In4NAs2P [R3m, rhombohedral] was studied in PBEsol, where its N(E) within ~0.2 eV of E_F equals 0.112 states/eV per atom.
Within PBEsol, the scandium zirconium tin nitride ScZrSnN [P-6m2, hexagonal] (fixed ScTiSnN cell) is found to have a N(E) within ~0.2 eV of E_F of 0.307 states/eV per atom.
Within r2SCAN, Y2Rh4AlGa3 intermetallic [Amm2, orthorhombic] is found to have a N(E) within ~0.2 eV of E_F of 0.472 states/eV per atom.
ZrNbAl4 intermetallic [F-43m, cubic] (biaxial ε_∥ = -0.5%, (001) plane) was studied in r2SCAN, where its N(E) within ~0.2 eV of E_F equals 0.357 states/eV per atom, its energy relative to the unstrained structure equals 0.821 meV atom⁻¹ and its average in-plane normal stress (+ tensile, − compressive) equals -1.600 GPa.
the nickel indium germanide Ni3In2Ge [P6/mmm, hexagonal] was studied in SCAN+rVV10, where its N(E) within ~0.2 eV of E_F equals 0.524 states/eV per atom.
VW intermetallic [Cmmm, orthorhombic] was studied in HSE06, where its N(E) within ~0.2 eV of E_F equals 0.703 states/eV per atom and its mean Fermi speed equals 6.056 10⁵ m/s.
Within optB88-vdW, W3Mo2Ru intermetallic [P4/mmm, tetragonal] is found to have a N(E) within ~0.2 eV of E_F of 0.961 states/eV per atom.
TaHfWMo intermetallic [F-43m, cubic] was studied in r2SCAN, where its N(E) within ~0.2 eV of E_F equals 1.122 states/eV per atom, its mean Fermi speed equals 5.667 10⁵ m/s, its Drude plasma energy ħω_p averaged over directions equals 8.068 eV and its orientation-averaged ρλ product equals 5.095 10⁻¹⁶ Ω m².
Within rMS-RPBEl, Mo3Cr intermetallic [Immm, orthorhombic] (ε_biax = +2% in the (001) plane, all other strains zero) is found to have a N(E) within ~0.2 eV of E_F of 0.654 states/eV per atom and a mean Fermi speed of 6.047 10⁵ m/s.
Au2SiSb [R-3m] (on the lattice of Au2GeSb) was studied in optB88-vdW, where its N(E) within ~0.2 eV of E_F equals 0.439 states/eV per atom and its mean Fermi speed equals 9.999 10⁵ m/s.
Within r2SCAN+SOC, CaCu4P2 [R-3m] is found to have a N(E) within ~0.2 eV of E_F of 0.185 states/eV per atom.
the lanthanum nickel arsenide LaNiAs [I41md, tetragonal] was studied in MS-PBEl, where its N(E) within ~0.2 eV of E_F equals 0.515 states/eV per atom.